Simulation summary

Compound  System  Theory  Remark  Result
slab model of the orthorhombic Pca21 ZrO₂ (111) surface (free-standing, 5 cation layers)  polar c axis, coverage of 1 HF per 46 Å² on each face  one-shot HSE06 on r²SCAN+rVV10 orbitals and geometries  not checked against measurements; includes the effect of the field from its faces' net charge; it may have no barrier to the lower form; only metastable  excess energy per surface area (mean of both faces, relative to the crystal and free HF at 0 K) 0.588 J/m²; energy relative to the bulk monoclinic (P21/c) phase and free HF at 0 K 230.3 meV per cation; energy change from the bare film (per HF taken up, negative if favorable) -1.877 eV
a free-standing (001) film of 2 cation layers cut from polar orthorhombic (Pca21) HfO2  polar axis c, bare, faces named by its polarization as cut  one-shot HSE06 on r²SCAN+rVV10 orbitals and geometries  not checked against measurements; the film left that phase as it relaxed, and what it became depends on the search  excess energy per surface area (mean of both faces, relative to the crystal) 1.255 J/m²; energy relative to the bulk monoclinic (P21/c) phase 1097.7 meV per cation
slab model of the orthorhombic Pca21 Hf₀.₅Zr₀.₅O₂ (011) surface (free-standing, 8 cation layers)  polar axis along c, alternating Hf and Zr planes, 3 HCl adsorbed per 37 Å² surface cell on each side  r²SCAN on r²SCAN+rVV10 geometries  not checked against measurements; includes the effect of the field from its faces' net charge; it may have no barrier to the lower form; only metastable  excess energy per surface area (mean of both faces, relative to the crystal and free HCl at 0 K) 0.107 J/m²; energy relative to the bulk monoclinic (P21/c) phase and free HCl at 0 K 85.8 meV per cation
substrate-free film of 2 cation layers cut parallel to (0001) from a wurtzite-type ZnO crystal (P63mc)  2×2 cell, with 1 × (O²⁻ added on the positive face and O²⁻ taken off on the negative face) per 36 Å² cell, faces named by its polarization as cut  HSE06 on r²SCAN+rVV10 geometries  not checked against measurements; the film left that phase as it relaxed, and what it became depends on the search; the phase may yet survive in DFT  excess energy per surface area (mean of both faces, relative to the crystal) 0.651 J/m²; energy relative to the bulk wurtzite (P63mc) phase 367.3 meV per cation; vacuum level at the polarization's positive face minus that at its negative face -0.01 eV